DFT results

r2SCAN ΔSCF run on amorphous indium gallium zinc oxide with an atomic ratio of In:Ga:Zn = 1:3:2, metal with a share of the trapped electrons at an O vacancy holding one H (charge -1; with two electrons trapped on metals) (remark: not checked against measurements; a learned potential made the glass; most sites may ionize in a larger cell; some sites include a lasting rearrangement of the glass; most sites are probably less stable than at charge +1) finished: Zn 2p XPS BE shift variability between sites where the probed atom is Zn (1 SD, n = 5) = 0.52 eV
r2SCAN ΔSCF run on amorphous InGaZnO4 of low density (4.75 g/cm³), nearest metal to an H on metal at interstitial H (charge -1) (remark: not checked against measurements; a learned potential made the glass; most sites include a lasting rearrangement of the glass; most sites probably have a lower form) finished: Zn 2p XPS BE shift variability between sites where the probed atom is Zn (1 SD, n = 7) = 0.44 eV
HSE06 ΔSCF on r2SCAN geometries run on a-GaZnO (Ga:Zn = 1:5), metal atom (of those within 4 Å) whose 1s level changes most at interstitial H (charge +1) (remark: not checked against measurements; a learned potential made the glass; some sites include a lasting rearrangement of the glass) finished: Zn 2p XPS BE shift variability between sites where the probed atom is Zn (1 SD, n = 6) = 0.31 eV
HSE06 ΔSCF on r2SCAN geometries run on amorphous In-Ga-Zn oxide (In:Ga:Zn = 2:1:2), metal with a share of the trapped electrons at interstitial H (charge -1; with two electrons trapped on metals) (remark: not checked against measurements; a learned potential made the glass; some sites may ionize in a larger cell; most sites include a lasting rearrangement of the glass; most sites are probably less stable than at charge +1) finished: Zn 2p XPS BE shift variability between sites where the probed atom is Zn (1 SD, n = 9) = 0.44 eV